Simulation summary

At the DFT-LDA level, LaHf2Ga2 in I4/mmm (remark: doubtful: it includes the strain energy of another functional's geometry) shows an E_f of -0.35 eV/atom.
At the rMS-RPBEl level, FeMnNb in Imma shows an E_f of -0.03 eV/atom.
At the SCAN level, GeHf3C3Sn in Amm2 (remark: doubtful: it includes the strain energy of another functional's geometry) shows an E_f of 0.18 eV/atom.
At the SevenNet-0 (machine-learned potential) level, RhCaO6I in P312 shows an E_f of -1.20 eV/atom.
According to MACE-MPA-0 (machine-learned potential), GaInZnTe3S in P1 has an E_f of -0.46 eV/atom.
At the MS2 level, Ga2AlAsSe2S in Cm shows an E_f of -0.67 eV/atom.
At the GGA-PBEsol level, C15 V2Ta in Fd-3m shows an E_f of -0.11 eV/atom.
According to PET-OMAD-S (machine-learned potential), InCu2Mg in Fm-3m has an E_f of -0.09 eV/atom.
At the PET-OMat-S (machine-learned potential) level, Sn2Zr4CN in P-3m1 shows an E_f of -1.01 eV/atom.
At the LAK level, ZrHfS3Te in P3m1 (remark: doubtful: it includes the strain energy of another functional's geometry) shows an E_f of -1.57 eV/atom.
According to r²SCAN, HfZrCTe in P63mc has an E_f of -1.03 eV/atom.
At the PET-OMAD-S+D3(BJ) (machine-learned potential) level, magnesium silicon phosphide (MgSiP2) in Cm shows an E_f of -0.33 eV/atom.
At the PET-OMAD-S (machine-learned potential) level, Zn4Hg3Te7 in I-4m2 shows an E_f of -0.28 eV/atom.
At the SCAN+rVV10 level, MnVRb2F6 in Fm-3m shows an E_f of -3.10 eV/atom.
At the WC level, SnAu2Mg in Pm (remark: doubtful: it includes the strain energy of another functional's geometry) shows an E_f of -0.34 eV/atom.
At the r2SCAN+D3(BJ) level, Zn3Cd3S2Te4 in Cm shows an E_f of -0.59 eV/atom.
According to MACE-MPA-0 (machine-learned potential), Al10AgCu in C2/m has an E_f of -0.02 eV/atom.
At the DFT-LDA level, LaKGeF6 in P3 (remark: doubtful: it includes the strain energy of another functional's geometry) shows an E_f of -3.35 eV/atom.
According to optB88-vdW, Nb2V4N3 in C2 (remark: doubtful: it includes the strain energy of another functional's geometry) has an E_f of -1.00 eV/atom.
According to PET-OMat-S (machine-learned potential), Al2BP2As in I-4m2 has an E_f of -0.25 eV/atom.
At the r²SCAN level, Al2FeMn in P4/mmm (remark: doubtful: it relaxed to a cell whose proportions differ from the given one's by over 8%) shows an E_f of -0.22 eV/atom.
According to DFT-LDA, Al3Cu6MoTa2 in Cmmm (remark: doubtful: it includes the strain energy of another functional's geometry) has an E_f of -0.10 eV/atom.
At the RPA@r2SCAN level, Al4ScN5 in I-4m2 shows an E_f of -1.55 eV/atom.
At the HSE level, BaAsH in P21/m shows an E_f of -0.85 eV/atom.
According to GGA-PBEsol, MgSr2As2 in Cmc21 has an E_f of -1.08 eV/atom.
According to HSE, PbSnCu4Te6 in Cm has an E_f of -0.22 eV/atom.
At the r2SCAN+SOC level, Nb5TiSb2 in P-4m2 shows an E_f of -0.37 eV/atom.
At the MS-B86bl level, Ir2NiTa in I-4m2 shows an E_f of -0.42 eV/atom.
At the PBEsol+SOC level, CaMg3La2 in P4/mmm (remark: doubtful: it includes the strain energy of another functional's geometry) shows an E_f of -0.08 eV/atom.
At the r²SCAN level, V2ZrN3 in P4/mmm shows an E_f of -1.38 eV/atom.
According to DFT-LDA, BaScS2F in P4/mmm (remark: doubtful: it includes the strain energy of another functional's geometry) has an E_f of -2.77 eV/atom.
At the MACE-MPA-0 (machine-learned potential) level, CdMgS2 in R3m shows an E_f of -1.03 eV/atom.